We ran r2SCAN on a (111)-oriented Pr3InO surface (Pm-3m) (Pr3In-terminated, with O beneath and, on the other side, O-terminated, with Pr3In beneath) and found that its mean surface energy is 1.13 J/m² and its mean tensile surface stress averaged over directions is 0.5 N/m.
We ran r2SCAN on a (100)-oriented ZrRuIrGa surface (F-43m) (RuIr-terminated, with ZrGa beneath and, on the other side, ZrGa-terminated, with RuIr beneath) and found that its mean surface energy is 2.70 J/m² and its mean tensile surface stress averaged over directions is 3.7 N/m.
We ran HSE06 on a random alloy of WS0.067Te1.933 (P63/mmc) and found that its calculated band gap is 1.3 eV.
We ran r2SCAN with HSE06 band edges on H in an interstitial position (H_i) in Ca3Ge2As4 (P21/c) (remark: further charges may be stable) and found that its transition level above valence band (+1/-1) is 0.86 eV and its transition level below conduction band (+1/-1) is 0.36 eV.